Computed values

K adatom defect in free-standing monolayer WS$_{2}$ (2H phase) / DFT-HSE06 / charge state with the lowest formation energy at midgap E$_{F}$ 1 e / maximum stable charge state 1 e / most negative stable charge state 0.00 e
gas-phase ion-pair dissociation e⁻ + ZrF$_{2}$Cl$_{2}$ → ZrFCl$_{2}$⁺ + F⁻ + e⁻ / CCSD(T)//ωB97X-D3(BJ) (remark: not checked against measurements) / 0 K thermochemical limit for the reaction 11.18 eV
4H-SiC (P6$_{3}$mc, hexagonal), Si-site Nb, 4H polytype, quasicubic silicon site, +1 charge state, defect density 1 × 10²⁰ cm⁻³, without phonon-electron scattering / r²SCAN + T-matrix and Boltzmann transport (remark: this method missed its lab check on dopants that give free carriers; the defect's scattering is probably a little low) / average phonon-defect relaxation rate 1/τ at 2 THz, force-constant change only 0.24 ns⁻¹ / average phonon-defect relaxation rate 1/τ at 3 THz, force-constant change only 1.3 ns⁻¹ / average phonon-defect relaxation rate 1/τ at 4 THz, force-constant change only 4.4 ns⁻¹ / average phonon-defect relaxation rate 1/τ at 6 THz, force-constant change only 36 ns⁻¹ / average phonon-defect relaxation rate 1/τ at 8 THz, force-constant change only 100 ns⁻¹ / average phonon-defect relaxation rate 1/τ at 12 THz, force-constant change only 36 ns⁻¹
ligand detachment step Mo(N(CH$_{3}$)$_{2}$)2(ad) → Mo(N(CH$_{3}$)$_{2}$)(ad) + N(CH$_{3}$)$_{2}$(ad) on the (321) facet of Mo / r²SCAN+rVV10//rev-vdW-DF2 (remark: the same calculation in rev-vdW-DF2 missed its lab check) / activation energy from the adsorbed reactant 0.39 eV
HfZrO4 (Pc), Sc on Hf's site next to interstitial H, polar orthorhombic phase, Hf and Zr in alternate (001) planes, charge 0, C1 symmetry, atom: the defect's H, with 1 O, 1 Sc and 1 Zr as neighbours / DFT-r2SCAN / H···O distance to the nearest acceptor that the O–H bond points toward 2.07 Å / R(O···O) to the nearest acceptor faced by the O–H group 2.75 Å / angle at H between the donor O and the nearest acceptor (O) that the O-H group faces 126 degrees
gaseous AlMe2(NEtMe), name: (ethylmethylamido)dimethylaluminium / binary-encounter-Bethe (BEB) theory on Hartree-Fock orbitals with an ωB97M-V threshold (remark: not checked against measurements) / total electron-impact ionization cross section at 70 eV 19.4 Å² / total electron-impact ionization cross section at 100 eV 18.8 Å² / total electron-impact ionization cross section at 200 eV 14.7 Å² / total electron-impact ionization cross section at 500 eV 8.53 Å² / total electron-impact ionization cross section at 1000 eV 5.14 Å²
isolated neutral Y–Hg atom pair, CM-frame energies, classical scattering off the repulsive wall of the lowest electronic state found / scalar-relativistic ωB97M-V (remark: not checked against measurements) / σ$_{m}$ at 100 eV 5.44 Å² / σ$_{m}$ at 300 eV 3.48 Å² / σ$_{m}$ at 1000 eV 2.01 Å² / σ$_{m}$ at 3000 eV 1.11 Å²
isolated Ta adatom on H-covered Ru(0001) (1 ML H, fcc sites) / r²SCAN+rVV10 (remark: this method missed its lab check on metal adatoms; the adatom is metastable, as it's lower once it enters or rearranges the surface) / ΔE$_{ads}$ from the free atom (negative = exothermic) -5.863 eV
amorphous mixed oxide of indium, gallium and zinc in the atomic proportions 2:1:1, Ga atom (bonded to 5 O; 2.77 Å from the defect) at an O vacancy holding two H (charge 0; as two H on metals; the missing O was bonded to 2 Ga and 1 Zn; nearest metals Ga at 1.9 Å, Zn at 1.9 Å, Ga at 2.2 Å, Ga at 2.8 Å and In at 3.6 Å) / DFT-r2SCAN (remark: such values missed their lab check; a learned potential made the glass; includes a lasting rearrangement of the glass; the sign means little, as η is near 1) / C_Q(⁷¹Ga) 7.9 MHz / EFG tensor asymmetry 0.95
substitutional W on Si sites at the (114)[1-10] symmetric tilt grain boundary of C11b-WSi$_{2}$, silicon site, 0.7 Å from the GB plane, single antisite in a boundary cell of 0.82 nm² / DFT-r2SCAN (remark: not checked against measurements) / solute segregation energy, referenced to a substitutional site in bulk WSi$_{2}$ (negative values favour segregation) -2.56 eV
reaction of the HF$_{2}$⁻ anion with In(OH)$_{2}$(H$_{2}$O)–PH$_{2}$ (model compound for InP) that cleaves the In–P linkage in water, 3 added explicit waters, c(etchant) = 1 mol/L, via initial addition of the new group to the metal / ωB97M-V/SMD//B3LYP-D4 (remark: this method missed its lab check; the metal has fewer neighbors than in many solids, so may react far more easily than its film; the metal may hold too few waters; ωB97M-V's barriers on metals are below measured ones) / Gibbs energy of activation at 25 °C taken as the largest increase from the reactants or any preceding minimum on or off the reaction path 79.3 kJ mol⁻¹ / log10(k$_{Eyring}$/s⁻¹) per bond at 25 °C with 1 mol/L etchant -1.1
gas-phase ion-pair formation e⁻ + PhCF3 → C7H5F2⁺ (SMILES F[C](F)c1ccccc1) + F⁻ + e⁻, parent molecule: trifluoromethylbenzene / ωB97M-V//ωB97X-D3(BJ) (remark: not checked against measurements) / 0 K thermochemical limit for the reaction 8.63 eV
isolated neutral N–Ca atom pair, most stable electronic state found, E = 0 for the dissociated atoms / scalar-relativistic Hartree-Fock (remark: not checked against measurements) / interatomic potential at 0.35 Å 927.6 eV / interatomic potential at 0.4 Å 674.5 eV / interatomic potential at 0.45 Å 507.5 eV / interatomic potential at 0.6 Å 224.1 eV / interatomic potential at 0.7 Å 126.9 eV / interatomic potential at 0.8 Å 72.83 eV
Si(100)-(2×1):H,OH with one of each on every dimer and all OH along the same edge of the row, N atom (in C6H16HfN2; bonded to 2 C and Hf; one of 2 alike) of the adsorbed product of the step O-H* + O-Hf(NEtMe)3* → (O)2Hf(NEtMe)2* + HNEtMe (earlier: Hf(NEtMe)4 binds at O-H and loses NEtMe as HNEtMe), adsorbed at an areal density of 0.85/nm² / r²SCAN on r²SCAN+rVV10 geometries (remark: the product may have lower forms) / Bader charge on N in the ground state -1.31 e / N Bader charge (core-hole state, incl. hole charge) -1.20 e / increase in the adsorbate's Bader electron population with the core hole (an overestimate of the charge transfer) 0.18 / difference between the highest and lowest initial-state N 1s shifts of like atoms 0.16 eV
InGaZnO4 (P2/m), Hf on In's site next to a vacancy of O, with its cations ordered, on the In site with 6 O neighbours at a mean 2.19 Å and the O site with 1 Ga + 3 In neighbours at a mean 2.15 Å, net spin 1 μB at charge +2 and 0 μB at charge +1, in a metastable form at charge +1 / DFT-HSE06 (remark: one charge is never the lowest (negative U); the pair isn't bound at some charges; such energies were too low in their lab check) / vertical optical transition energy for electron ionization at q = +1 1.54 eV / vertical luminescence energy for valence-band hole capture, initial defect charge +1 1.48 eV
silicon vacancy on the silicon-terminated (011) face of NiSi in the MnP structure, unreconstructed surface, lowest-energy termination / RPBE (remark: the same calculation in r2SCAN missed its lab check on pure metals' adatoms; a lower path may exist) / diffusion barrier E$_{m}$ perpendicular to [100] 1.31 eV / E$_{f}$ + E$_{m}$, diffusion ⊥ [100], stoichiometric, 300 °C 1.78 eV
an isolated pair of neutral Ru and In atoms, lowest electronic state found, relative to the separate atoms / scalar-relativistic MP2 (remark: not checked against measurements) / interatomic potential at 0.9 Å 363.4 eV / interatomic potential at 1 Å 232.3 eV / interatomic potential at 1.1 Å 151.9 eV / interatomic potential at 1.2 Å 99.56 eV / interatomic potential at 1.3 Å 64.60 eV / interatomic potential at 1.8 Å 4.786 eV
dried amorphous SiO2, with strained, exposed Si and 1.4 free OH per nm², reaction GeCl4 → GeCl3* + Cl* (opening one of the surface's Si-O bonds), 1.45 nm² cell, gas at 10 Pa / transition-state theory on r²SCAN+rVV10 (remark: this method missed its lab check on sticking probabilities; one patch of a glass that a learned potential made; the product can fall back, so it assumes a further step that takes 1 s; the slab has a lower form; with estimated vibrations) / lg(r$_{net}$ / s⁻¹) per site, competing pathways excluded, T = 150 °C -1.7 / lg(r$_{net}$ / s⁻¹) per site, competing pathways excluded, T = 250 °C -3.9 / lg(r$_{net}$ / s⁻¹) per site, competing pathways excluded, T = 350 °C -5.3 / lg(r$_{net}$ / s⁻¹) per site, competing pathways excluded, T = 450 °C -6.3
H-covered Ge(111), reaction Si2H6(g) + H* → Si2H5* + H2(g) (exchange with a surface group; the molecule's Si atom gives one of its own H atoms to the leaving group, and takes the surface's) at a surface Ge atom, 1.25 nm² cell / transition-state theory on HSE06-D3(BJ)//r²SCAN+rVV10 (remark: not checked against measurements) / log10 of the gas-surface reaction rate in s⁻¹ per free site at a reactant gas pressure of 1 Torr and 300 °C -11.7 / log10 of the gas-surface reaction rate in s⁻¹ per free site at a reactant gas pressure of 1 Torr and 400 °C -9.3 / log10 of the gas-surface reaction rate in s⁻¹ per free site at a reactant gas pressure of 1 Torr and 500 °C -7.5 / log10[k(300 °C)/s⁻¹], starting from the adsorbed state -4.7 / log10[k(400 °C)/s⁻¹], starting from the adsorbed state -2.0 / log10[k(500 °C)/s⁻¹], starting from the adsorbed state 0.0
reaction SiN(C(CH3)(NCH3))(CH3)* → Me-amd* + Si* on Si-terminated NiSi2(111), Me-amd: N,N'-dimethylacetamidinate / r²SCAN+rVV10//rev-vdW-DF2 (remark: not checked against measurements) / reaction energy at infinite separation of the adsorbed species -0.22 eV
Al$_{2}$O$_{3}$ (amorphous, F coverage 7.2 nm⁻²), etch step HBr(g) → Br (on 1 Al) + H (on 1 O) (HBr splitting its H-Br bond, starting over Al and O), 1.11 nm² surface cell / rev-vdW-DF2//r²SCAN+rVV10 (remark: not checked against measurements; one patch of a glass that a learned potential made; the surface is metastable, as it has a lower form) / initial-state adsorption energy E$_{ad}$ (negative for binding) -0.61 eV
gas-phase ligand exchange Cu(P(CH3)3)(acac) + AlH3 → CuH(P(CH3)3) + AlH2(acac), acac: acetylacetonate / PBE0-D3(BJ)//ωB97X-D3(BJ) (remark: not checked against measurements) / heat of reaction ΔH at 298 K -137.0 kJ mol⁻¹
perovskite-phase SrTiO$_{3}$ with 1 zinc and 2 tantalum co-substituted for titanium in every 4 formula units, stress-free P1 cell, most stable ordering found, pseudocubic frame with a ≤ b ≤ c / DFT-PBEsol (remark: not checked against measurements) / a 3.961 Å / length of lattice vector b 3.965 Å / lattice constant c 3.969 Å / volume per formula unit 62.34 Å3 / mean interoctahedral B–X–B bond angle 163.5 degrees / max(abs(α − 90°), abs(β − 90°), abs(γ − 90°)) 0.2 degrees
Al$_{2}$Ti (Cmmm, orthorhombic), vacant Ti site, axes labelled so that a is shorter than b / DFT-r2SCAN (remark: not checked against measurements; uses lower magnetic states in which it wasn't relaxed) / migration volume ΔV$_{m}$ along [010] 1.5 Å3 / Vineyard prefactor for migration along b 38 THz / magnitude of the imaginary frequency at the saddle point along b 3.0 THz